the dissociation of adsorbed PH2 into adsorbed PH and H on the Al/Ru-terminated RuAl(110) surface was studied in harmonic transition-state theory on optB88-vdW//rev-vdW-DF2 (remark: the same calculation in rev-vdW-DF2 missed its lab check on barriers; the saddle is mainly another motion than the bond's breaking), where its 200 °C forward rate constant, log10(k/s⁻¹) equals 8.9, its 300 °C forward rate constant, log10(k/s⁻¹) equals 9.7, its 400 °C forward rate constant, log10(k/s⁻¹) equals 10.2 and its 300 °C reverse rate constant per site at unit coverages, log10(k/s⁻¹) equals 6.1.

Within harmonic transition-state theory on r²SCAN+rVV10//rev-vdW-DF2, WCl5(a) + AlH3(a) → AlH3Cl(a) + WCl4(a) on a W(110) surface (remark: the same calculation in rev-vdW-DF2 missed its lab check on barriers; close to its periodic image, so may depend on the cell's size; only an estimate, as no saddle converged) is found to have a log10(k_f/s⁻¹) at 200 °C, per site at unit coverages of 10.8, a log10(k_f/s⁻¹) at 300 °C, per site at unit coverages of 11.0, a log10(k_f/s⁻¹) at 400 °C, per site at unit coverages of 11.1 and a 300 °C reverse rate constant per site at unit coverages, log10(k/s⁻¹) of 3.1.

the decomposition of Si2H6* into SiH3SiH2* and H* over Ni/Si-terminated NiSi(010) (lattice constants ordered b < a < c) was studied in harmonic transition-state theory on RPBE//rev-vdW-DF2 (remark: an adsorbate has partly split; further bonds break past the saddle), where its 200 °C forward rate constant, log10(k/s⁻¹) equals 11.0, its 300 °C forward rate constant, log10(k/s⁻¹) equals 11.4 and its 400 °C forward rate constant, log10(k/s⁻¹) equals 11.8.

the reaction RuF5* → RuF4* + F* on Ru(0001) precovered with 5.9 CH3 per nm² (1.02 nm² cell) was studied in harmonic transition-state theory on optB88-vdW//rev-vdW-DF2 (remark: the same calculation in rev-vdW-DF2 missed its lab check on clean surfaces' barriers; may be too fast, as any rise to the separated fragments isn't counted), where its 200 °C forward rate constant, log10(k/s⁻¹) equals 6.4, its 300 °C forward rate constant, log10(k/s⁻¹) equals 7.6, its 400 °C forward rate constant, log10(k/s⁻¹) equals 8.4 and its log10(reaction probability per collision from the gas) at 300 °C, site blocking by the layer ignored equals 0.0.

Within harmonic transition-state theory on rev-vdW-DF2, the splitting of Al(CH3)2Cl2* into Al(CH3)Cl2* and CH3* on the Ni2Al3(10-11) surface with aluminum as the outermost layer (remark: this method missed its lab check on barriers) is found to have a 200 °C forward rate constant, log10(k/s⁻¹) of 7.6, a 300 °C forward rate constant, log10(k/s⁻¹) of 8.3, a 400 °C forward rate constant, log10(k/s⁻¹) of 8.7 and a 300 °C reverse rate constant per site at unit coverages, log10(k/s⁻¹) of 1.8.

Within harmonic transition-state theory on r²SCAN+rVV10//rev-vdW-DF2, the loss of one H atom from adsorbed HCOOH to the Rh(211) surface, leaving HCOO* and H*, at a CH2CHCH2 precoverage of 2.8 per nm² (A = 1.07 nm²) (remark: the same calculation in rev-vdW-DF2 missed its lab check on clean surfaces' barriers; the slab's lower magnetic state isn't used) is found to have a 200 °C forward rate constant, log10(k/s⁻¹) of 11.9, a 300 °C forward rate constant, log10(k/s⁻¹) of 12.1, a 400 °C forward rate constant, log10(k/s⁻¹) of 12.3 and a 300 °C reverse rate constant per site at unit coverages, log10(k/s⁻¹) of 3.5.

Within harmonic transition-state theory on r²SCAN+rVV10//rev-vdW-DF2, the reaction Si2H6* → SiH3SiH2* + H* on Ni-terminated δ-Ni2Si(100) (axes b < a < c) precovered with 13.4 Si per nm² (A = 1.05 nm²) (remark: the same calculation in rev-vdW-DF2 missed its lab check on clean surfaces' barriers; the surface itself rearranges) is found to have a 200 °C forward rate constant, log10(k/s⁻¹) of 9.1, a 300 °C forward rate constant, log10(k/s⁻¹) of 9.6, a 400 °C forward rate constant, log10(k/s⁻¹) of 9.9, a 300 °C reverse rate constant per site at unit coverages, log10(k/s⁻¹) of -6.4 and a log10 of the reaction probability per incident gas molecule at 300 °C of -2.0.

the dissociation of adsorbed SiClF into adsorbed SiCl and F on the Co/Si-terminated CoSi2(110) surface was studied in harmonic transition-state theory on RPBE//rev-vdW-DF2, where its 200 °C forward rate constant, log10(k/s⁻¹) equals 5.3, its 300 °C forward rate constant, log10(k/s⁻¹) equals 6.6, its 400 °C forward rate constant, log10(k/s⁻¹) equals 7.5 and its 300 °C reverse rate constant per site at unit coverages, log10(k/s⁻¹) equals 4.0.

the loss of one H atom from adsorbed N2H4 to the Mo(110) surface, leaving NH2NH* and H*, at a C6H6 precoverage of 1.7 per nm² (A = 1.75 nm²) was studied in harmonic transition-state theory on r²SCAN+rVV10//rev-vdW-DF2 (remark: the same calculation in rev-vdW-DF2 missed its lab check on clean surfaces' barriers), where its 200 °C forward rate constant, log10(k/s⁻¹) equals 9.1, its 300 °C forward rate constant, log10(k/s⁻¹) equals 9.7, its 400 °C forward rate constant, log10(k/s⁻¹) equals 10.2 and its 300 °C reverse rate constant per site at unit coverages, log10(k/s⁻¹) equals -3.3.

Within harmonic transition-state theory on r²SCAN+rVV10//rev-vdW-DF2, SiHCl3* dissociation to SiHCl2* + Cl* over I-precovered (5.9 nm⁻²), Si-terminated C54-TiSi2(111) (A = 1.36 nm²) (remark: the same calculation in rev-vdW-DF2 missed its lab check on clean surfaces' barriers; the layer has a lower arrangement that the search missed; the surface itself rearranges; only an estimate, as no saddle converged) is found to have a 200 °C forward rate constant, log10(k/s⁻¹) of -8.3, a 300 °C forward rate constant, log10(k/s⁻¹) of -4.9, a 400 °C forward rate constant, log10(k/s⁻¹) of -2.5 and a log10(reaction probability per collision from the gas) at 300 °C, site blocking by the layer ignored of -18.2.

the AlClI2* → AlI2* + Cl* step on the (101) face of Al/Cu-terminated θ-CuAl2 was studied in harmonic transition-state theory on RPBE//rev-vdW-DF2, where its 200 °C forward rate constant, log10(k/s⁻¹) equals 10.5, its 300 °C forward rate constant, log10(k/s⁻¹) equals 10.9, its 400 °C forward rate constant, log10(k/s⁻¹) equals 11.1, its 300 °C reverse rate constant per site at unit coverages, log10(k/s⁻¹) equals 11.4 and its log10 of the reaction probability per incident gas molecule at 300 °C equals 0.0.

the reaction SiF2N(CH3)2* → SiFN(CH3)2* + F* on Si-terminated Mo5Si3(110) was studied in harmonic transition-state theory on RPBE//rev-vdW-DF2, where its 200 °C forward rate constant, log10(k/s⁻¹) equals 9.1, its 300 °C forward rate constant, log10(k/s⁻¹) equals 10.0, its 400 °C forward rate constant, log10(k/s⁻¹) equals 10.7 and its 300 °C reverse rate constant per site at unit coverages, log10(k/s⁻¹) equals 9.1.

the reaction Ti(CH3)Cl* → Ti(CH3)* + Cl* on Al-terminated Al3Ti(110) precovered with 5.7 Al(CH3) per nm² (A = 1.4 nm²) was studied in harmonic transition-state theory on RPBE//rev-vdW-DF2 (remark: the layer has a lower arrangement that the search missed; the barrier may be too high, as the path starts above the reactants' lowest state; the layer rearranges into a higher form than its reference, and a lower one may exist; the search may have missed a lower arrangement of the layer), where its 200 °C forward rate constant, log10(k/s⁻¹) equals 0.4, its 300 °C forward rate constant, log10(k/s⁻¹) equals 2.5 and its 400 °C forward rate constant, log10(k/s⁻¹) equals 4.0.

Within harmonic transition-state theory on r²SCAN+rVV10//rev-vdW-DF2, OC(O)CC(O)O* → CC(O)O* + CO2* on Pt(111) (remark: the same calculation in rev-vdW-DF2 missed its lab check on barriers) is found to have a 200 °C forward rate constant, log10(k/s⁻¹) of 5.9, a 300 °C forward rate constant, log10(k/s⁻¹) of 7.3, a 400 °C forward rate constant, log10(k/s⁻¹) of 8.3 and a 300 °C reverse rate constant per site at unit coverages, log10(k/s⁻¹) of -3.2.

Within harmonic transition-state theory on RPBE//rev-vdW-DF2, the transfer of one O atom from adsorbed CH3C(O)2CHC(CH3)O to the Ir(100) surface to leave adsorbed acetylacetonate (acac: acetylacetonate) is found to have a 200 °C forward rate constant, log10(k/s⁻¹) of 12.5, a 300 °C forward rate constant, log10(k/s⁻¹) of 12.7, a 400 °C forward rate constant, log10(k/s⁻¹) of 12.8 and a 300 °C reverse rate constant per site at unit coverages, log10(k/s⁻¹) of 6.7.

Within harmonic transition-state theory on RPBE//rev-vdW-DF2, the reaction cyclo[C(CH3)(SiH2)CHCHCHCH]* → (MeCp)* + SiH2* on Si-terminated ZrSi2(021) (axes c < a < b) is found to have a 200 °C forward rate constant, log10(k/s⁻¹) of 7.0, a 300 °C forward rate constant, log10(k/s⁻¹) of 8.2, a 400 °C forward rate constant, log10(k/s⁻¹) of 9.0 and a 300 °C reverse rate constant per site at unit coverages, log10(k/s⁻¹) of 2.6.